Within r2SCAN + spin-orbit coupling, Fe(IO3)3 in P63 is found to have an orbital moments (spins along c, Fe) of 0.016 μB and an orbital moments (spins along a, Fe) of 0.016 μB.

orthorhombic Fe2NiPd6 in Fmmm, #69 was studied in r2SCAN + spin-orbit coupling, where its orbital moments (spins along a, Fe) equals 0.054 μB and its orbital moments (spins along c, Fe) equals 0.053 μB.

orthorhombic Fr2MnTe2 in Ibam, #72 was studied in r2SCAN + spin-orbit coupling, where its orbital moments (spins along a, Mn) equals 0.030 μB and its orbital moments (spins along b, Mn) equals 0.029 μB.

rhombohedral Ca3Ni6PdPt2 in R-3m, #166 was studied in r2SCAN + spin-orbit coupling, where its orbital moments (spins along a, Ni) equals 0.032 μB and its orbital moments (spins along a, Pt) equals 0.059 μB.

monoclinic Ca4GdO(BO3)3 in Cm, #8 was studied in r2SCAN + spin-orbit coupling, where its orbital moments (spins along [−0.07 1 −0.07], Gd) equals 0.017 μB and its orbital moments (spins along [1 0.02 0.90], Gd) equals 0.016 μB.

Within r2SCAN + spin-orbit coupling, tetragonal NbMn2Pt3 in P4/mmm, #123 is found to have an orbital moments (spins along c, Nb) of -0.023 μB, an orbital moments (spins along c, Mn) of 0.023 μB, an orbital moments (spins along [110], Nb) of 0.006 μB and an orbital moments (spins along [110], Mn) of 0.023 μB.

tetragonal NiRh4Cu in P4/mmm, #123 was studied in r2SCAN + spin-orbit coupling, where its orbital moments (spins along a, Cu) equals 0.003 μB.

Within r2SCAN + spin-orbit coupling, tetragonal ZrFe4Al8 in I4/mmm, #139 is found to have an orbital moments (spins along c, Zr) of -0.014 μB, an orbital moments (spins along c, Fe) of 0.047 μB, an orbital moments (spins along a, Zr) of -0.015 μB and an orbital moments (spins along a, Fe) of 0.045 μB.

Within r2SCAN + spin-orbit coupling, trigonal EuAl2Si2O8 in P-3, #147 is found to have an orbital moments (spins along c, Eu) of 0.006 μB and an orbital moments (spins along a, Eu) of 0.006 μB.

Within r2SCAN + spin-orbit coupling, orthorhombic Fe2Pd6Ge in Fmmm, #69 is found to have an orbital moments (spins along b, Fe) of 0.058 μB and an orbital moments (spins along a, Fe) of 0.038 μB.

monoclinic V2IrPt8 in C2/m, #12 was studied in r2SCAN + spin-orbit coupling, where its orbital moments (spins along [1 0 −0.14], V) equals 0.066 μB, its orbital moments (spins along [1 0 −0.14], Ir) equals 0.051 μB, its orbital moments (spins along b, V) equals 0.073 μB and its orbital moments (spins along b, Ir) equals 0.019 μB.

trigonal AgMnSe2 in P3m1, #156 was studied in r2SCAN + spin-orbit coupling, where its orbital moments (spins along c, Mn) equals 0.024 μB and its orbital moments (spins along a, Mn) equals 0.016 μB.

Within r2SCAN + spin-orbit coupling, tetragonal Mn2Ni9Zn in P4/mmm, #123 is found to have an orbital moments (spins along c, Mn) of 0.013 μB and an orbital moments (spins along a, Mn) of 0.013 μB.

Within r2SCAN + spin-orbit coupling, Cr2Ni3Rh4 in C2/m is found to have an orbital moments (spins along [0.19 0 1], Cr) of 0.011 μB and an orbital moments (spins along b, Cr) of 0.009 μB.

tetragonal MnNi4Pt4 in I4/mmm, #139 was studied in r2SCAN + spin-orbit coupling, where its orbital moments (spins along c, Mn) equals 0.045 μB, its orbital moments (spins along c, Ni) equals 0.032 μB, its orbital moments (spins along c, Pt) equals 0.059 μB, its orbital moments (spins along [110], Mn) equals 0.031 μB, its orbital moments (spins along [110], Ni) equals 0.017 μB and its orbital moments (spins along [110], Pt) equals 0.075 μB.

Within r2SCAN + spin-orbit coupling, orthorhombic Mn2SiB2 in Cmmm, #65 is found to have an orbital moments (spins along b, Mn) of 0.008 μB and an orbital moments (spins along a, Mn) of 0.011 μB.